Simulation summary

Crystal; Symmetry; Case; Theory; Result
(110) tetragonal Ag4CuZn5 surface; P4/mmm, no. 123; 6.3 Å slab; HISS; density of states within about 0.2 eV of the Fermi level 0.265 states/eV per atom
cubic ThSb; Pm-3m, no. 221; -; LDA; "density of states within about 0.2 eV of the Fermi level 1.007 states/eV per atom; mean Fermi velocity 4.028 10⁵ m/s"
Ti3Te; -; (111) film, about 7 Å thick; MS1; density of states within about 0.2 eV of the Fermi level 1.387 states/eV per atom
(110) tetragonal Sc5ZrAu4 surface; P4/mmm, no. 123; 9.3 Å slab; r2SCAN+D3(BJ); density of states within about 0.2 eV of the Fermi level 0.898 states/eV per atom